When initially bare Ru(0001), after adsorbing 5.3 O per nm² (0.76 nm² cell) is calculated with r²SCAN+rVV10 (remark: from a provisional projection), the mean O-Ru ICOHP (added O bonded to 3 Ru, in an hcp hollow) is -3.52 eV and the mean O-Ru bond order ICOBI (added O bonded to 3 Ru, in an hcp hollow) is 0.47. When a surface Zr atom (bonded to 6 O, and to O of the adsorbate; 1.3 Å below the adsorbate-free surface's top heavy atom; one of 2 alike) beside reacted acetylacetone (enol) (split into C5H7O2 (on Zr) and H (on O)) on bare monoclinic ZrO2(-111) (coverage 0.75 per nm²) is calculated with HSE06 ΔSCF on r²SCAN+rVV10 geometries (remark: its lab check passed, but had no case like this; other products may be lower; less sure for a transition metal in a compound), the Zr 3d5/2 binding energy shift relative to the substrate peak is 0.11 eV. When the reaction HfCl4 → HfCl3* + Cl* at a full inhibitor layer of butanal (bound by butanal → C4H7O* + ½ H2; 5.9 per nm²) on bare Mo(110) (1.54 nm² cell, gas at 10 Pa) is calculated with transition-state theory on optB88-vdW//r²SCAN+rVV10 (remark: not checked against measurements; a product has no bond to the surface, and might desorb; from a constrained structure, not a true saddle; includes a rearrangement of the surface; the product can fall back, so it assumes a further step that takes 1 s; the top may be a constrained point on the way into the layer; with estimated vibrations), the log10 of the net turnover frequency in s⁻¹ at 150 °C, neglecting competing reactions is -5.8, the log10 of the net turnover frequency in s⁻¹ at 250 °C, neglecting competing reactions is -4.8 and the log10 of the net turnover frequency in s⁻¹ at 350 °C, neglecting competing reactions is -5.6. We ran r²SCAN+rVV10 on epitaxial Rh strained to the in-plane lattice of Ag(111) (overlayer coverage Θ = 1 monolayer) and found that its work function is 5.38 eV, its shortest distance between the first layer and substrate Ag atoms is 2.79 Å, its Bader charge q per atom, first atomic layer is -0.07 e, its magnitude of the Hirshfeld spin population N↑ − N↓ per atom in the top layer is 1.03 μ_B and its top-layer d-band center, ε_d − E_F is -1.33 eV. We ran PBE0-D3(BJ)//ωB97X-D3(BJ) on the gas-phase dissociative ionization e⁻ + NbF5(NH3) → NbF4(NH3)⁺ + F + 2 e⁻ (remark: not checked against measurements) and found that its minimum energy thermochemically required for the reaction at 0 K is 12.44 eV. When a Ti_Hf-v_O pair in m-HfO2 (charge -2, spin 1, on the O site with 4 Hf at a mean 2.20 Å, about C1 symmetry, nucleus: Hf with 6 O at 2.05 to 2.26 Å, 3.25 Å from the atom with the most spin) is calculated with r²SCAN on HSE06 geometries, the Voronoi atomic spin population ρ is 0.049 electrons. We ran r²SCAN+rVV10 on the etch step (*Si)SiCl3 + Cl(g) → *Si• + SiCl4(g) (Cl• breaking the last Si-Si back bond; once the site has reacted with 2 Cl2; Ge in place of one of the site's Si neighbours) on silicon (100)-(2×1) with a single chlorine on each dimer atom (in-plane supercell area: 1.18 nm2) (remark: not checked against measurements; includes the strain of a crowded layer) and found that its energy of the desorbed gaseous product relative to its adsorbed state is 0.32 eV. We ran rev-vdW-DF2 with spin-orbit coupling on a 5-layer stack of BN in Ab Bc Ca Ac Cb stacking (sites lettered from the bottom, anions in capitals) (remark: not checked against measurements) and found that its computed bandgap energy is 3.96 eV. We ran ωB97M-V//ωB97X-D3(BJ) on gaseous C6H4F (SMILES Fc1cc[c]cc1) (remark: not checked against measurements) and found that its adiabatic ionization energy (AIE) is 8.42 eV. We ran rev-vdW-DF2 on the band of the N-H stretch of weakly hydrogen-bonded NH bonded to two Si (one mode per cell) at the reacting site before the step N-MoF5* + N2H4 → N-MoF4(NHNH2)* + HF (earlier: MoF6 binds at N-H and loses F as HF; one surface proton had also moved) on β-Si3N4(0001) covered with NH2 (6.0 nm⁻²) and NH (6.0 nm⁻²) (slab model with a cell area of 1.5 nm²) (remark: not checked against measurements) and found that its IR intensity per cell with the field normal to the surface is 14 km/mol. We ran scalar-relativistic PBE0 on an isolated neutral Ca–Sb atom pair (lowest-energy electronic solution found, vs. two non-interacting atoms) (remark: not checked against measurements) and found that its E_int at R = 1.2 Å is 80.44 eV, its E_int at R = 1.3 Å is 55.20 eV, its E_int at R = 1.4 Å is 37.54 eV, its E_int at R = 1.5 Å is 25.65 eV, its E_int at R = 1.6 Å is 17.63 eV and its E_int at R = 1.8 Å is 8.268 eV. When the reaction Ru(tmm)(CO)3 → Ru(tmm)(CO)2* + CO (Ru(tmm)(CO)3 = tricarbonyl(trimethylenemethane)ruthenium) at a full inhibitor layer of acetic acid (bound by AcOH + OH* → C2H3O2* + H2O; 0.7 per nm²) on methylated amorphous SiO2 with 2.8 Si-CH3/nm² and 1.4 OH/nm² (model of SiOCH) (1.45 nm² periodic slab model) is calculated with HSE06-D3(BJ)//r²SCAN+rVV10 (remark: not checked against measurements; an unconfirmed saddle; one patch of a glass that a learned potential made; the slab may have a lower form), the transition-state energy referenced to the reactants at infinite separation is 1.19 eV, the barrier height measured from the adsorbed state is 1.78 eV and the shift of the transition-state energy by the inhibitor, inhibited less uninhibited surface, each at its best site is 0.04 eV. When Ge_i in rock-salt MgO (in the lowest-energy configuration along its migration path) is calculated with PBEsol (remark: not checked against measurements), the Ω_rel at q = 0 is 37.1 Å³. We ran rev-vdW-DF2 on Ge on Se's site in free-standing monolayer 2H-MoSe2 (remark: such values missed their lab check) and found that its ε(-1/-2) − E_v is 1.75 eV, its E_c − ε(-1/-2) is -0.26 eV and its vacuum-aligned ε(-1/-2) is -3.78 eV. We ran ωB97M-V/SMD//B3LYP-D4 with no outer waters on [CrO(O2)2(OH)]⁻ in aqueous solution (roughly pentagonal pyramidal, singlet, ligand bound by 4 O; ligand, in any protonation state: peroxide) and found that its lowest Wiberg bond order from Cr to the ligand's O is 0.67, its highest Wiberg bond order from Cr to the ligand's O is 0.71, its Cr–O(oxo) WBI is 1.97 and its Wiberg bond order of the Cr–hydroxide bond is 0.61. We ran HSE06 on an O atom (bonded to 1 Si at 1.62 Å and 2 Hf at 2.14 to 2.17 Å; 0.5 Å into the amorphous HfO2 from the SiO2/HfO2 interface nearest the channel's upper face) in a stack of HfO2/SiO2 bilayer on (110) silicon (remark: one small model of the interface) and found that its ground-state IAO charge of O is -0.85 e. We ran RPBE on rescaled r²SCAN geometries on a freestanding 1.11-nm-thick (111)-oriented thin film of Ir (space group Fm-3m, cubic) (5 atomic planes, ordered array of 7.8 N adatoms per nm² on the upper surface) (remark: this method missed its lab check on elements' work functions) and found that its mean work function φ (upper and lower surfaces) is 5.69 eV. We ran RPBE on a single tantalum atom on the (111) face of copper (remark: the same calculation in r2SCAN+rVV10 missed its lab check on metal adatoms) and found that its adsorption energy referenced to the isolated gas-phase atom (negative if bound) is -3.331 eV. When an additional O atom in a-Ta36Si14N50 (averaged over structural models) is calculated with r²SCAN on a learned potential's geometries (remark: a learned potential made the glass; too high, as those sites weren't relaxed in DFT), the median energy of its other sites above the most stable is 2.94 eV. We ran ωB97M-V//ωB97X-D3(BJ) on the gas-phase dissociative electron attachment e⁻ + Rh(Me-amd)(CO)2 → Rh(CO)2 + Me-amd⁻ (Me-amd: N,N'-dimethylacetamidinato) (remark: not checked against measurements) and found that its minimum energy thermochemically required for the reaction at 0 K is 2.11 eV. When the reaction H* + H* → H2(g) (recombinative desorption; both atoms leave one Ge atom) with both atoms from the first of two neighbouring top atoms that aren't dimerised (GeH-H and GeH-H) on H-terminated Ge(001)-(2×1) (2.56 nm² simulation cell) is calculated with transition-state theory on ωB97M-V//r²SCAN+rVV10 (remark: r2SCAN+rVV10 missed its lab check on barriers), the log10 of the rate constant in s⁻¹ at 300 °C is -1.8, the log10 of the rate constant in s⁻¹ at 400 °C is 0.5 and the log10 of the rate constant in s⁻¹ at 500 °C is 2.2. We ran r2SCAN on an O atom (bonded to 2 In, 1 Ga and 1 Zn; 2.81 Å from the defect) at interstitial H (charge +1; as a hydroxyl; nearest metals Ga at 2.5 Å, In at 2.7 Å, In at 2.8 Å, Ga at 3.1 Å and In at 3.1 Å) in amorphous-phase InGaZnO4 (remark: such values missed their lab check; a learned potential made the glass) and found that its NQCC C_Q for ¹⁷O is 2.26 MHz and its EFG asymmetry parameter η is 0.58. We ran CCSD(T)//ωB97X-D3(BJ) on dissociative electron attachment to gas-phase Ir(CO)(PF3) forming PF3⁻ and Ir(CO) (remark: not checked against measurements) and found that its minimum energy thermochemically required for the reaction at 0 K is 2.27 eV. When RP-structured Sr5Ti4O13 ((001) film clamped to the lattice of SrRuO3, space group Cc, the ideal Ruddlesden-Popper cell's axes a ≤ b, single domain at 0 K and fixed strain) is calculated with PBEsol (remark: the same calculation in r2SCAN+rVV10 missed its lab check; functionals disagree on whether it's polar; the cell is polar, so this may be a frozen ferroelectric's response; its symmetry isn't settled), the smallest eigenvalue of the static dielectric tensor is 48.3, the intermediate principal static relative permittivity is 281 and the ε_static (largest eigenvalue) is 464. When HI on hydroxylated α-Al2O3(0001) with 15.3 bridging OH per nm² (molecular adsorption, coverage 0.73 nm⁻²) is calculated with HSE06-D3//r²SCAN+rVV10 (remark: not checked against measurements; at best metastable, as a reacted form is lower in r2SCAN+rVV10), the adsorption energy (negative if bound) is -0.51 eV. When a freestanding [110]-oriented nanowire, 1.35 nm in diameter, of CuAl2 (space group I4/mcm, tetragonal) (84-atom Al56Cu28 repeat unit, axial transport at 300 K) is calculated with r2SCAN (remark: not checked against measurements; the k-mesh may miscount a channel), the ballistic Landauer conductance at μ − E_F = -0.2 eV is 7.08 G₀, the ballistic Landauer conductance at μ − E_F = -0.1 eV is 6.00 G₀, the ballistic Landauer conductance at μ − E_F = +0.1 eV is 9.40 G₀ and the ballistic Landauer conductance at μ − E_F = +0.2 eV is 6.74 G₀. We ran r²SCAN-D4/SMD//B3LYP-D4 on the wet chemical oxidation of the Ga-N bond in GaN (cluster model Ga(OH)2(H2O)-NH2) by aqueous H2O2 (microsolvated by 3 additional H2O, c(etchant) = 1 mol/L, oxidation in multiple steps) (remark: this method missed its lab check; includes the metal's uptake of water; the metal may hold too few waters) and found that its G(reactant complex) − G(separated reactants) at 25 °C is 1.4 kJ/mol, its ΔG‡(TS1) relative to separated reactants (Ga–O formation + 2 H transfers, 25 °C) is 38.0 kJ/mol, its relative free energy of the pre-cleavage intermediate carrying a new non-aqua ligand on the metal (25 °C, sum of isolated reactants set to zero) is 7.9 kJ/mol, its G_rel of TS2 (N–O formation, Ga–N and O–O scission, H-transfer, 25 °C, zero at isolated reactants) is 106.7 kJ/mol and its relative free energy of the product complex (PC) at 25 °C, with the sum of the isolated reactants set to zero is -82.3 kJ/mol. We ran transition-state theory on rev-vdW-DF2//r²SCAN+rVV10 on dicarbonyl(methylcyclopentadienyl)(nitrosyl)molybdenum adsorbed on a full inhibitor layer of (dimethylamino)trimethylsilane (bound by SiMe3(NMe2) → SiC5H14N* + ½ H2; 2.0 per nm²), less one molecule per cell, on bare W(110) (1.48 nm² cell, gas at 10 Pa) (remark: not checked against measurements; with estimated vibrations) and found that its lg θ_eq for molecular adsorption at 250 °C, with no reactions considered is 0.0. When interstitial C at the coincidence interface of B20 CoSi(001) with Ta-terminated WC-type TaN(0001) (Γ = 1/1.54 atoms/nm², 8:21 interface supercell, twisted by 0°, TaN lattice strained -0.5% and -1.5%) is calculated with PBEsol (remark: the same calculation in r2SCAN missed its lab check; an idealized interface, with no sites tried inside the TaN; the interface was relaxed in a higher electronic state; a lower, rearranged form isn't counted; the conductor would break within itself first), the Rice-Wang change in work of separation per solute atom, solute on the TaN fracture surface (negative if embrittling) is -0.33 eV. When the gas-phase reaction B(GeH3)Cl2 → BCl2 + GeH3 is calculated with PBE0-D3(BJ), the initial-state B-Ge bond length for the ligand that is lost is 2.059 Å, the total WMBO to the leaving ligand is 0.97, the relaxed force constant of the bond that breaks is 203 N/m, the total Bader charge of the departing ligand in the reactant complex is 0.19 e and the electronic dissociation energy to unrelaxed fragments is 342 kJ/mol. When Al migration by the vacancy mechanism in RuTi (space group Pm-3m) (on Ti's site, paired with a vacancy of Ti) is calculated with optB86b-vdW on r²SCAN geometries (remark: the same calculation in r2SCAN missed its lab check; an upper bound), the diffusion activation energy at constant vacancy concentration is 2.83 eV. We ran rev-vdW-DF2 on solid Ru(C11H16)(acac)2 (C11H16 has SMILES CC1=CCC2CC1CC=C2C) (crystal of discrete molecules packed in C2/c, 4 f.u. in the primitive cell) (remark: this method missed its lab check on differences between like compounds; this functional's sublimation energies depend on the pseudopotentials) and found that its sublimation energy excluding zero-point and thermal contributions is 128.5 kJ/mol, its ΔH_sub(298 K) estimated as ΔE_static − 2RT is 123.5 kJ/mol, its cohesive energy of the crystal relative to unrelaxed molecules is 134.1 kJ/mol and its monomer relaxation energy E(optimized) − E(crystal geometry) is -5.6 kJ/mol.